Computed values

When a Ta_W center in monoclinic WMo5 (P2/m) (16.7% Ta) is calculated with DFT-r2SCAN, the DOS within ~0.4 eV of EF is 0.552 states/eV per atom. We ran DFT-PBEsol on a Te_Ge× center in tetragonal ScTaGe2Te2 (P4mm) (24-atom cell) and found that its DOS within ~0.4 eV of EF is 0.341 states/eV per atom. When trigonal Hf2TaSi9C12 (P31m) is calculated with DFT-PBE (remark: doubtful), the DOS within ~0.4 eV of EF is 0.160 states/eV per atom. When O substituting for N (site 3 of 3) in Hf2Zr3N5 (R-3m) (6.67% O) is calculated with PW91, the DOS within ~0.4 eV of EF is 0.320 states/eV per atom. We ran DFT-PBE on a neutral N vacancy (site 3 of 3) in TaNb4N5 (P-6m2) (40-atom cell) and found that its DOS within ~0.4 eV of EF is 0.237 states/eV per atom. We ran DFT-PBE on a Zn_Ge center in C40 tantalum digermanide (16.7% Zn) and found that its DOS within ~0.4 eV of EF is 0.301 states/eV per atom. When a Ta_Ge× center in orthorhombic ordered TaSi0.5Ge0.5 (Pmm2) (32-atom cell) is calculated with DFT-PBEsol, the DOS within ~0.4 eV of EF is 0.440 states/eV per atom. We ran DFT-PBEsol on a N_C center in a sheet of Nb2CS2 (25% N) and found that its DOS within ~0.4 eV of EF is 0.260 states/eV per atom.